DFT results

- monoclinic HfO2 in #14, complex formed by a N atom occupying an O lattice site and the H interstitial, at the O site with 3 Hf neighbors (average distance 2.08 Å), spin moment 1 μB in the +3 charge state and 0 μB in the +2 charge state, with the +3 charge state in a metastable structure: r2SCAN (remark: it has rearranged away from the named sites; one charge is never the lowest (negative U); the pair isn't bound at some charges; one charge would lose its carrier to a band; the host also self-traps holes; such energies were too low in their lab check) vertical absorption energy for exciting a valence band electron to the defect at charge +3 1.13 eV